LDA gives Sb2AsTe in R-3m (remark: doubtful) a density of states within about 0.2 eV of the Fermi level of 0.623 states/eV per atom and a mean Fermi velocity of 10.29 10⁵ m/s.
MS-PBEl gives orthorhombic NbPd2 in No. 71 a density of states within about 0.2 eV of the Fermi level of 0.612 states/eV per atom and a mean Fermi velocity of 5.567 10⁵ m/s.
r²SCAN gives hexagonal TiSn in No. 194 (remark: without LO-TO splitting) a highest zone-center phonon frequency of 276 cm⁻¹.
r²SCAN gives cubic TaNi7 in No. 225 (uniaxially strained by -3% along [110]) (remark: doubtful) a spin polarisation near the Fermi level of -74.69 %, a largest spin moment on one atom of 0.976 μB, an energy relative to the unstrained cell of 9.531 meV/atom and a uniaxial stress, positive in tension of -9.304 GPa.